crystal, system, functional, remark, result
the reaction TaHCl4* → TaCl4* + H* on Al-terminated Al3Ta(110), -, harmonic transition-state theory on RPBE//rev-vdW-DF2, -, base-10 logarithm of the forward reaction rate constant in s⁻¹ at 200 °C 8.2; base-10 logarithm of the forward reaction rate constant in s⁻¹ at 300 °C 9.0; base-10 logarithm of the forward reaction rate constant in s⁻¹ at 400 °C 9.6
wurtzite-structure Ga0.75Sc0.25N with 4.17% of its cation sites occupied by Lu, "fully relaxed, single Ga34Sc12Lu2N48 SQS, single domain", PBEsol, not checked against measurements, "piezoelectric tensor component e33 1.63 C/m2; piezoelectric tensor component e31 -0.52 C/m2; piezoelectric tensor component e15 -0.27 C/m2; effective piezoelectric stress coefficient e31,f of a clamped film -1.33 C/m2"